Calculated properties

[DFT-PBE] TiSiO4 in I41md, +1.5% biaxial strain in the (100) plane, other dimensions held: electron effective mass = 2.07 m_0
[HSE06@PBE] TaAsO5 in Pnma, +3.6% shear strain between [100] and [001]: calculated minimum vertical band gap = 4.909 eV
[PET-OMAD-S (machine-learned potential)] Co2SSb2O in Pm, +1.5% biaxial strain in the (010) plane, other dimensions held: E_strain = 6.035 meV/atom, mean in-plane stress (negative in compression) = 4.081 GPa
[DFT-PBEsol] Cs2LiGaCl6 in R-3m: mean atomic volume = 25.9 A^3/atom
[DFT-PBEsol] GaSb11 in Cm: mean atomic volume = 28.6 A^3/atom
[DFT-PBEsol] Ta3CN2 in Imm2, applied [001]–[100] shear of +3.38%: mean nearest-neighbour distance = 2.078 angstrom, shortest Ta–X distance (X in the first shell) = 2.036 angstrom, maximum first-shell bond length around tantalum = 2.212 angstrom
[LAK] Ti2Nb3CrN6 in P3m1: density of states N(E) averaged over approximately EF ± 0.4 eV = 0.372 states/eV per atom, spin polarization near EF = -6.41 %, maximum spin magnetic moment on a single atom = 2.589 Bohr magnetons
[DFT-PBEsol] BiSi3 in Im-3m, (001) biaxial strain, ε = +1% (remark: doubtful): ⟨vF⟩ = 8.891 10⁵ m/s
[PBE+U] BaCrF5 in P212121: formation enthalpy = -3.60 eV/atom
[DFT-PBE] ErAl2 in Fd-3m: mean atomic volume = 20.4 A^3/atom
[PET-OMat-S (machine-learned potential)] GeSc2Se2Te2 in I-4m2: lowest zone-centre optic mode frequency (negative when imaginary) = -88.24 cm-1
[DFT-PBE] hexagonal La2O3 in P-3m1, [1-100] axis strained uniaxially by -1.5%: calculated minimum vertical band gap = 3.971 eV; vs experiment: La2O3 (C-form, Ia-3): optical gap = 5.6 eV (film, onset of strong absorption, UV absorption edge)